Co₃GaC [Pm-3m, cubic], point defect S_C, 1 in every 7 substituted | HSEsol | density of states N(E) averaged over approximately EF ± 0.4 eV: 0.389 states/eV per atom
TaNb₅Ir₂ [P-4m2, tetragonal], neutral point defect Nb_Ir, 32-atom supercell | optB88-vdW | density of states N(E) averaged over approximately EF ± 0.4 eV: 0.758 states/eV per atom
Fe₁₁Si₅ [Pm-3m, cubic] | MS-B86bl | density of states N(E) averaged over approximately EF ± 0.4 eV: 0.609 states/eV per atom | degree of spin polarisation around EF: 61.97 % | maximum site-projected spin moment: 2.750 μ_B
Pd₃Cu₅ [Cmmm, orthorhombic], neutral point defect V_Pd (next to 8 Cu and 4 Pd), 32-atom supercell | DFT-PBEsol | density of states N(E) averaged over approximately EF ± 0.4 eV: 0.520 states/eV per atom
Hf3NbCN2 [I4mm], Si substituting for C, 1 in 5 | DFT-HSE06 | density of states N(E) averaged over approximately EF ± 0.4 eV: 0.349 states/eV per atom
YZr₃N₄ [Cmmm, orthorhombic], neutral point defect V_N (next to 2 Y and 4 Zr), 32-atom supercell | DFT-r2SCAN | density of states N(E) averaged over approximately EF ± 0.4 eV: 0.295 states/eV per atom
MnS₂, two-dimensional crystal | DFT-PBEsol (remark: doubtful: the moment doesn't fit the electron count, so bands are partly filled on this k-mesh) | density of states N(E) averaged over approximately EF ± 0.4 eV: 0.404 states/eV per atom | degree of spin polarisation around EF: -28.99 % | maximum site-projected spin moment: 2.603 μ_B
Sc4GeS2 [P21/m], neutral Ge vacancy, 28-atom cell | DFT-HSE06 | density of states N(E) averaged over approximately EF ± 0.4 eV: 0.481 states/eV per atom
Mn4As6S3 [R3m], Si substituting for As (site 2 of 4), 1 in 12 | AM05 | density of states N(E) averaged over approximately EF ± 0.4 eV: 0.485 states/eV per atom
V₉Zn₂Si₁₆ [P1, triclinic], distant dopant pair | BEEF-vdW | density of states N(E) averaged over approximately EF ± 0.4 eV: 0.466 states/eV per atom
Fe₅AgGe₂ [Pn-3m, cubic], distant dopant pair | DFT-HSE06 | density of states N(E) averaged over approximately EF ± 0.4 eV: 0.420 states/eV per atom | degree of spin polarisation around EF: -54.04 % | net μ_spin per cell: 29.28 μ_B | maximum site-projected spin moment: 3.064 μ_B
Zr3Se2Te4 [P-3m1], neutral Zr vacancy (next to 6 Te), 36-atom cell | r2SCAN+D3(BJ) | density of states N(E) averaged over approximately EF ± 0.4 eV: 0.351 states/eV per atom